Computed values

interstitial O2 molecule in amorphous In-Ga-Zn oxide (In:Ga:Zn = 5:1:3), at a site beside a void where it rests at charge 0 as a triplet O2 molecule, with O bonded to Zn at 2.18 Å, Zn at 2.28 Å, and O bonded to In at 2.60 Å, Fermi level at the conduction band minimum, against O2 gas by HISS (remark: a learned potential made the glass; not checked against measurements, and a related check on crystals missed; without dispersion; one site in one model) -> formation energy in charge state -1 -0.06 eV, formation energy in charge state -2 -0.63 eV
amorphous 1:2:1 indium-gallium-zinc oxide, O atom (neighbours Ga at 1.78 Å (which has 4 O), Ga at 1.80 Å (4 O); 3.77 Å from the defect) at an O vacancy (charge 0; the missing O was bonded to 1 In and 2 Ga; nearest metals Ga at 1.4 Å, Ga at 1.5 Å, In at 3.3 Å, In at 3.4 Å and Ga at 3.5 Å) by HSE06 on r²SCAN geometries (remark: such values missed their lab check; a learned potential made the glass; includes a lasting rearrangement of the glass) -> ¹⁷O quadrupole coupling constant (C_Q) -7.72 MHz, quadrupolar asymmetry parameter ηQ 0.22
Si3H8* → SiH3SiHSiH3* + H* over RuSi(110) in the CsCl structure type, Ru/Si-terminated, carrying 2.1 TMM/nm², 0.97 nm² cell, tmm: trimethylenemethane by harmonic transition-state theory on r²SCAN+rVV10//rev-vdW-DF2 (remark: the same calculation in rev-vdW-DF2 missed its lab check on clean surfaces' barriers; an adsorbate has partly split; it may split as it lands; the barrier may be far too high, as the path may not begin at the reactant's lowest pose) -> log10 kf(200 °C) in s⁻¹ -0.2, log10 kf(300 °C) in s⁻¹ 2.5, log10 kf(400 °C) in s⁻¹ 4.4
bare Mo(110), band of the symmetric Mo-N stretch of N bonded to two C and two Mo (mixed with the motion of the slab's own bonds; one mode per cell) at the reacting site after the step SiMe3(NMe2) → SiMe3* + NMe2*, 1.1 nm² cell by rev-vdW-DF2 (remark: the product may have lower forms) -> mean length of the bonds involved in the stretch 2.217 Å
gaseous IrCp(thf), name: (cyclopentadienyl)(tetrahydrofuran)iridium by G0W0@ωB97X-D3(BJ)//ωB97X-D3(BJ) (remark: not checked against measurements; a ground state's spin is unsure) -> binding energy of occupied level 13, counted from the highest, with levels of like energy grouped 12.8 eV, binding energy of occupied level 14, counted from the highest, with levels of like energy grouped 13.0 eV, binding energy of occupied level 15, counted from the highest, with levels of like energy grouped 13.2 eV, binding energy of occupied level 16, counted from the highest, with levels of like energy grouped 13.3 eV, binding energy of occupied level 17, counted from the highest, with levels of like energy grouped 13.9 eV, binding energy of occupied level 18, counted from the highest, with levels of like energy grouped 14.9 eV
fluorinated TiO2(101) (anatase) bearing 5.2 terminal F/nm² and 5.2 bridging F/nm², etch step *TiF2 + HF(g) → *TiF2-F + H (on 1 O) (HF splitting its H-F bond), 1.16 nm² surface cell by RPBE//r²SCAN+rVV10 (remark: not checked against measurements) -> adsorption energy E_ads before reaction (negative = exothermic) 0.01 eV, relative energy of the product (separated reactants = 0) 0.98 eV
Mo substituting for Si at the (114)[1-10] symmetric tilt grain boundary in C11b WSi2, substituting on the most compressed Si site, one solute atom per 0.82 nm² by r2SCAN (remark: not checked against measurements) -> E_seg vs. substitutional solute in bulk WSi2 (E_seg < 0: segregation favored) -1.65 eV
hydroxylated α-cristobalite SiO2(101) (single silanols, 4.9 OH/nm²), reaction O-SiH2I* + H2O2 → O-SiHI(OH)* + H2O (oxidant's insertion; following O-H* + SiH2I2 → O-SiH2I* + HI; the grafted Si is bonded to one O of the surface), 1.63 nm² supercell by r²SCAN+rVV10 -> E_HOMO − E_vac of the slab before the reaction step -7.12 eV, slab LUMO energy relative to vacuum before the reaction step -1.46 eV
reaction AlH3(N(CH3)3)* → AlH2(N(CH3)3)* + H* on Al-terminated Al3Ti(110) precovered with 10.0 Cl per nm², surface cell area 1.4 nm² by optB88-vdW//rev-vdW-DF2 (remark: the same calculation in rev-vdW-DF2 missed its lab check on clean surfaces' barriers; the surface itself rearranges; an adsorbed state may be short-lived; it may split as it lands; the layer has a lower arrangement that the search missed; the layer rearranges into a higher form than its reference, and a lower one may exist; may include a further rebuilding of the surface; no saddle, and the path may rise further) -> energy barrier of the proposed pathway from the adsorbed reactant 0.75 eV
P6_3mc InN with a substitutional C_In concentration of 8.9×10²⁰ cm⁻³ (2.78% of In sites), periodic neutral doping, host r2SCAN lattice, single mirror plane at the site, without spin-orbit coupling by TASK on r²SCAN geometries (remark: the same calculation in HSE06 missed its lab check) -> Fermi energy EF above the valence-band maximum (VBM) 1.900 eV, increase in the optical absorption threshold energy 1.479 eV, electron optical effective mass 0.447 m0, ωp (unscreened) 1.66 eV
the aqueous conversion of [Y(C4H5O6)(H2O)6]²⁺ (dodecahedral, singlet, ligand bound by 1 alcohol OH and 1 carboxyl O, protonated at alcohol O, carboxyl O and coordinated alcohol O) to [Y(C4H5O6)(H2O)7]²⁺ (dodecahedral, singlet, ligand bound by 1 carboxyl O, protonated at alcohol O ×2 and carboxyl O), balanced by liquid water; ligand, in any protonation state: L-tartrate by r²SCAN-D4/SMD//B3LYP-D4 with no outer waters (remark: not checked against measurements) -> change in standard Gibbs free energy at 25 °C 21.3 kJ/mol
*Al(C2H5)2 + *RuF5 → *Al(C2H5)2F + *RuF4 on the mixed Al/Ru-terminated RuAl(110) surface by harmonic transition-state theory on rev-vdW-DF2 (remark: this method missed its lab check on barriers; no saddle was found on the path; further bonds break past the saddle) -> log10 kb (s⁻¹ per site, unit coverages) at 300 °C -0.2